Calculations on a (111) slab of YHfIr₂ (Fm-3m) with r²SCAN yield a γ_surf of 1.55 J/m2.
Calculations on Sc₂Ti₆TaN₁₁ (P-1) with r²SCAN yield a calculated density of 5.49 g/cm3, a ΔE vs. competing phases of 78 meV per atom, an E_coh of 6.55 eV per atom and a density of states at the Fermi level of 0.22 per eV per atom.
Calculations on Ba₄Zr₃O₈Se₂ (I4/mmm) with r²SCAN yield a Wulff-averaged surface energy of 0.43 J/m2, an area fraction of the dominant facet family in the Wulff shape of 67 %, an equilibrium morphology flatness of 3.65, an elongation of the equilibrium crystal shape of 1, a particle sphericity from the Wulff construction of 0.68 and a ΔE_f (5 nm particle) of -3.167 eV per atom.
Calculations on a (001) slab of LuIr₂B₂ (I4/mmm) with r²SCAN (remark: on the Lu side of (001), nearest to B and Lu) yield a final-state energy for CH₄ dissociation onto adjacent sites (r2SCAN) of -0.61 eV.